First-principles data

When UMn2O6 in P312 is calculated with r2SCAN+U, the formation energy is -2.44 eV/atom.